First-principles data

## a-AlLaSrO<sub>x</sub> (Al:La:Sr = 78:12:10)
r2SCAN+rVV10 results
remark: a learned potential made the glass
electronic contribution to the dielectric constant: 2.98
static permittivity ε<sub>s</sub>: 11.5

## amorphous Hf oxynitride with 48% N
r2SCAN+rVV10 results
remark: a learned potential made the glass
electronic contribution to the dielectric constant: 6.05
static permittivity ε<sub>s</sub>: 26.9

## amorphous Hf64Zr36 oxide
r2SCAN+rVV10 results
remark: a learned potential made the glass
electronic contribution to the dielectric constant: 4.54
static permittivity ε<sub>s</sub>: 22.2

## amorphous Ge25Se70S5
r2SCAN+rVV10 results
remark: a learned potential made the glass
electronic contribution to the dielectric constant: 5.87
static permittivity ε<sub>s</sub>: 7.57

## a-Hf-Ba-O-N (cation ratio Hf:Ba = 73:27, N/(N+O) = 0.49)
r2SCAN+rVV10 results
remark: a learned potential made the glass
electronic contribution to the dielectric constant: 5.14
static permittivity ε<sub>s</sub>: 21.6

## a-Nb<sub>0.72</sub>Ge<sub>0.14</sub>Zr<sub>0.14</sub>O<sub>x</sub>
r2SCAN+rVV10 results
remark: a learned potential made the glass
electronic contribution to the dielectric constant: 4.21
static permittivity ε<sub>s</sub>: 19.9

## a-Al<sub>0.51</sub>Ti<sub>0.49</sub>O<sub>x</sub>
r2SCAN+rVV10 results
remark: a learned potential made the glass
electronic contribution to the dielectric constant: 4.24
static permittivity ε<sub>s</sub>: 17.7

## a-La-Al-Sr-O-N (cation ratio La:Al:Sr = 53:29:18, N/(N+O) = 0.16)
r2SCAN+rVV10 results
remark: a learned potential made the glass
electronic contribution to the dielectric constant: 4.04
static permittivity ε<sub>s</sub>: 19.4

## amorphous Na<sub>2</sub>O-doped SiO<sub>2</sub> (20 mol% Na<sub>2</sub>O)
r2SCAN+rVV10 results
remark: a learned potential made the glass
electronic contribution to the dielectric constant: 2.18
static permittivity ε<sub>s</sub>: 5.34

## a-LaAlO<sub>x</sub> (La:Al = 54:46)
r2SCAN+rVV10 results
remark: a learned potential made the glass
electronic contribution to the dielectric constant: 3.63
static permittivity ε<sub>s</sub>: 17.9

## amorphous Hf60Y40 oxide
r2SCAN+rVV10 results
remark: a learned potential made the glass
electronic contribution to the dielectric constant: 4.22
static permittivity ε<sub>s</sub>: 21.0

## amorphous Mg38Al31Si20Na11 oxide
r2SCAN+rVV10 results
remark: a learned potential made the glass
electronic contribution to the dielectric constant: 2.58
static permittivity ε<sub>s</sub>: 7.82

## amorphous Sb40S32Se28
r2SCAN+rVV10 results
remark: a learned potential made the glass
electronic contribution to the dielectric constant: 9.01
static permittivity ε<sub>s</sub>: 24.4

## a-Al-Hf-La-O-N (cation ratio Al:Hf:La = 67:17:16, N/(N+O) = 0.42)
r2SCAN+rVV10 results
remark: a learned potential made the glass
electronic contribution to the dielectric constant: 4.20
static permittivity ε<sub>s</sub>: 15.8

## a-Al<sub>0.55</sub>Si<sub>0.4</sub>B<sub>0.05</sub>O<sub>x</sub>
r2SCAN+rVV10 results
remark: a learned potential made the glass
electronic contribution to the dielectric constant: 2.48
static permittivity ε<sub>s</sub>: 5.87

## amorphous As33Ge32Se35
r2SCAN+rVV10 results
remark: a learned potential made the glass
electronic contribution to the dielectric constant: 11.9
static permittivity ε<sub>s</sub>: 18.4

## a-Hf-La-Zr-O-N (cation ratio Hf:La:Zr = 51:37:12, N/(N+O) = 0.46)
r2SCAN+rVV10 results
remark: a learned potential made the glass
electronic contribution to the dielectric constant: 5.67
static permittivity ε<sub>s</sub>: 26.4

## amorphous In57Hf25Zn18 oxide
r2SCAN+rVV10 results
remark: a learned potential made the glass
electronic contribution to the dielectric constant: 4.31
static permittivity ε<sub>s</sub>: 17.3

## amorphous Ta68Si13Ti13Ga6 oxide
r2SCAN+rVV10 results
remark: a learned potential made the glass
electronic contribution to the dielectric constant: 3.93
static permittivity ε<sub>s</sub>: 16.4

## a-Ge–As–Te–Se (24 at.% Ge, 41 at.% As, 27 at.% Te and 8 at.% Se)
r2SCAN+rVV10 results
remark: a learned potential made the glass
electronic contribution to the dielectric constant: 15.3
static permittivity ε<sub>s</sub>: 22.7

## a-Si<sub>0.5</sub>B<sub>0.22</sub>Na<sub>0.18</sub>Al<sub>0.1</sub>O<sub>x</sub>
r2SCAN+rVV10 results
remark: a learned potential made the glass
electronic contribution to the dielectric constant: 2.18
static permittivity ε<sub>s</sub>: 4.96

## a-Ge–Sb–Se (21 at.% Ge, 6 at.% Sb and 73 at.% Se)
r2SCAN+rVV10 results
remark: a learned potential made the glass
electronic contribution to the dielectric constant: 7.19
static permittivity ε<sub>s</sub>: 11.4

## a-Hf-Lu-O-N (cation ratio Hf:Lu = 60:40, N/(N+O) = 0.5)
r2SCAN+rVV10 results
remark: a learned potential made the glass
electronic contribution to the dielectric constant: 5.56
static permittivity ε<sub>s</sub>: 23.8

## a-Ge–Te–Se (37 at.% Ge, 14 at.% Te and 49 at.% Se)
r2SCAN+rVV10 results
remark: a learned potential made the glass
electronic contribution to the dielectric constant: 8.62
static permittivity ε<sub>s</sub>: 13.5

## a-Ge–As–Se (20 at.% Ge, 44 at.% As and 36 at.% Se)
r2SCAN+rVV10 results
remark: a learned potential made the glass
electronic contribution to the dielectric constant: 10.4
static permittivity ε<sub>s</sub>: 15.8

## a-Si-Zr-Al-O-N (cation ratio Si:Zr:Al = 66:22:12, N/(N+O) = 0.66)
r2SCAN+rVV10 results
remark: a learned potential made the glass
electronic contribution to the dielectric constant: 4.22
static permittivity ε<sub>s</sub>: 12.0

## a-Ge–Sb–S (18 at.% Ge, 24 at.% Sb and 58 at.% S)
r2SCAN+rVV10 results
remark: a learned potential made the glass
electronic contribution to the dielectric constant: 7.28
static permittivity ε<sub>s</sub>: 16.0

## a-Si<sub>0.35</sub>Al<sub>0.28</sub>B<sub>0.2</sub>Mg<sub>0.17</sub>O<sub>x</sub>
r2SCAN+rVV10 results
remark: a learned potential made the glass
electronic contribution to the dielectric constant: 2.40
static permittivity ε<sub>s</sub>: 5.67

## amorphous Si53Mg30Al17 oxide
r2SCAN+rVV10 results
remark: a learned potential made the glass
electronic contribution to the dielectric constant: 2.47
static permittivity ε<sub>s</sub>: 6.47

## a-La-Y-Al-O-N (cation ratio La:Y:Al = 54:24:22, N/(N+O) = 0.48)
r2SCAN+rVV10 results
remark: a learned potential made the glass
electronic contribution to the dielectric constant: 5.35
static permittivity ε<sub>s</sub>: 25.8

## a-As–Sb–Se (13 at.% As, 31 at.% Sb and 56 at.% Se)
r2SCAN+rVV10 results
remark: a learned potential made the glass
electronic contribution to the dielectric constant: 10.6
static permittivity ε<sub>s</sub>: 26.8

## a-Si-Sr-O-N (cation ratio Si:Sr = 84:16, N/(N+O) = 0.73)
r2SCAN+rVV10 results
remark: a learned potential made the glass
electronic contribution to the dielectric constant: 3.53
static permittivity ε<sub>s</sub>: 8.50